1. Co4RhGa8 [P4/mmm]: DFT-r2SCAN volume 14 Å³ per atom
2. NiAl3O5 [P2/m]: r2SCAN+U volume 11 Å³ per atom
3. SrCa2BiN3 [Imm2]: DFT-r2SCAN volume 21 Å³ per atom
4. iron(III) tantalate (FeTaO4) [Pca2_1]: DFT-r2SCAN volume 11 Å³ per atom